{"compound": "cubic Ir", "space_group": "Fm-3m", "system": "free-standing 0.19 nm thick (100) film, 1-atomic-layer slab, [001] transport direction, 300 K", "method": "PBEsol on rescaled r2SCAN geometries", "remark": "not checked against measurements; the relaxation wasn't fully converged; functionals differ widely on its moments", "ballistic electrical conductance per unit transverse length [G₀/nm]": 11.8, "area-specific ballistic conductance G_bal/A [×10¹⁵ S/m²]": 4.76, "ballistic conductance per area normalized to the bulk value": 2.31, "bulk-normalized conductivity (CRTA, same τ as bulk)": 1.83, "majority-spin ballistic conductance fraction G_maj/(G_maj + G_min) [%]": 46}
{"compound": "tetragonal WSi2", "space_group": "I4/mmm", "system": "free-standing 0.78 nm thick (001) film, atomic layers: 6, termination: Si on W (both faces), unrelaxed first interlayer spacing: 1.29 Å, temperature: 300 K, current direction: [110]", "method": "PBEsol on rescaled r2SCAN geometries", "remark": "not checked against measurements", "width-normalized ballistic conductance at ΔEF = -0.2 eV [G₀/nm]": 7.63, "width-normalized ballistic conductance at ΔEF = -0.1 eV [G₀/nm]": 5.97, "width-normalized ballistic conductance at ΔEF = +0.1 eV [G₀/nm]": 6.97, "width-normalized ballistic conductance at ΔEF = +0.2 eV [G₀/nm]": 6.94}
{"compound": "MoSi2", "space_group": "I4/mmm", "system": "free-standing 1.13 nm thick (110) film, 5 atomic layers, with 5.6 F atoms/nm² adsorbed in an ordered layer on the top face, 300 K, current along [1-10]", "method": "PBEsol on rescaled r2SCAN geometries", "remark": "not checked against measurements", "width-normalized ballistic conductance at ΔEF = -0.2 eV [G₀/nm]": 6.89, "width-normalized ballistic conductance at ΔEF = -0.1 eV [G₀/nm]": 4.75, "width-normalized ballistic conductance at ΔEF = +0.1 eV [G₀/nm]": 4.31, "width-normalized ballistic conductance at ΔEF = +0.2 eV [G₀/nm]": 5.18}
{"compound": "cubic PtAl", "space_group": "P213", "system": "free-standing 0.69 nm thick (110) film, 12-atomic-layer slab, Al-terminated on both sides, unrelaxed spacing of 0.65 Å to the subsurface Al/Pt layer, T = 300 K, transport along [1-10]", "method": "PBEsol + non-self-consistent spin-orbit coupling on rescaled r2SCAN geometries", "remark": "not checked against measurements", "ballistic electrical conductance per unit transverse length [G₀/nm]": 4.53, "area-specific ballistic conductance G_bal/A [×10¹⁵ S/m²]": 0.510, "ballistic conductance per area normalized to the bulk value": 2.55, "bulk-normalized conductivity (CRTA, same τ as bulk)": 1.93}
{"compound": "cubic Cu", "space_group": "Fm-3m", "system": "free-standing 2.32 nm thick (100) film, 13-monolayer film, J ∥ [001], 300 K", "method": "PBEsol on rescaled r2SCAN geometries", "remark": "not checked against measurements", "ballistic electrical conductance per unit transverse length [G₀/nm]": 31.8, "area-specific ballistic conductance G_bal/A [×10¹⁵ S/m²]": 1.07, "ballistic conductance per area normalized to the bulk value": 0.953, "bulk-normalized conductivity (CRTA, same τ as bulk)": 0.921}
{"compound": "RuAl", "space_group": "Pm-3m", "system": "free-standing 0.84 nm thick (110) film, 4 atomic layers, 300 K, current along [001]", "method": "PBEsol + non-self-consistent spin-orbit coupling on rescaled r2SCAN geometries", "remark": "not checked against measurements; functionals differ widely on its moments", "ballistic electrical conductance per unit transverse length [G₀/nm]": 12.0, "area-specific ballistic conductance G_bal/A [×10¹⁵ S/m²]": 1.11, "ballistic conductance per area normalized to the bulk value": 0.877, "bulk-normalized conductivity (CRTA, same τ as bulk)": 0.675}
{"compound": "NiAl", "space_group": "Pm-3m", "system": "free-standing 1.29 nm thick (100) film, 9 atomic layers, both faces Al-terminated, with 6.1 F atoms/nm² adsorbed in an ordered layer on the top face, 300 K, current along [010]", "method": "PBEsol on rescaled r2SCAN geometries", "remark": "not checked against measurements", "width-normalized ballistic conductance at ΔEF = -0.2 eV [G₀/nm]": 15.6, "width-normalized ballistic conductance at ΔEF = -0.1 eV [G₀/nm]": 15.3, "width-normalized ballistic conductance at ΔEF = +0.1 eV [G₀/nm]": 15.5, "width-normalized ballistic conductance at ΔEF = +0.2 eV [G₀/nm]": 14.1}
{"compound": "hexagonal MoP", "space_group": "P-6m2", "system": "free-standing 1.75 nm thick (0001) film, conduction along [11-20] at 300 K, ordered array of 5.5 hydrogen adatoms per nm² on the upper face of 11 atomic layers ending in molybdenum on both sides", "method": "r2SCAN meta-GGA", "remark": "not checked against measurements", "width-normalized ballistic conductance at ΔEF = -0.2 eV [G₀/nm]": 11.5, "width-normalized ballistic conductance at ΔEF = -0.1 eV [G₀/nm]": 11.2, "width-normalized ballistic conductance at ΔEF = +0.1 eV [G₀/nm]": 11.4, "width-normalized ballistic conductance at ΔEF = +0.2 eV [G₀/nm]": 12.3}